Task: estimate the HSE06 result for Mn on Ga's site next to P on N's site in wurtzite GaN (P63mc) (charge 0, spin 2, about C3v symmetry, nucleus: Ga with 4 N at 1.94 to 2.01 Å, 4.65 Å from the atom with the most spin).
Answer: ⁶⁹Ga quadrupole coupling constant 12.3 MHz, quadrupolar asymmetry parameter ηQ 0.00, site spin magnetisation (Voronoi-cell integration) 0.002 electrons, integrated s spin density inside the atomic PAW sphere 0.001 electrons and p-projected spin magnetization within the atom's PAW sphere 0.001 electrons